ZrSe3, sheet, +4.8% biaxial strain in its plane; r2SCAN; electron affinity (EA) 4.49 eV
SnMoS4, 2D sheet, biaxially strained in plane by +3.2%; HSE12s; electron affinity (EA) 6.13 eV
bismuth tellurochloride (BiTeCl), 2D sheet; r2SCAN (remark: doubtful); electron affinity (EA) 4.08 eV
NbSe2Cl2, 2D sheet, uniaxially strained in-plane by -1%, normal to a shortest lattice vector; PBEsol; electron affinity (EA) 4.17 eV
SnS2, sheet; PBEsol; electron affinity (EA) 5.21 eV
BiSbTe3, 2D sheet, uniaxial strain of +2% parallel to the shortest primitive vector; PBEsol+D3(BJ); electron affinity (EA) 4.50 eV
ordered PbS0.5Se0.5, 2D sheet, biaxially strained in plane by -0.8%; LDA (remark: doubtful); electron affinity (EA) 3.19 eV
TiSn2Se6, sheet, +4% biaxial strain in its plane; r2SCAN; electron affinity (EA) 5.87 eV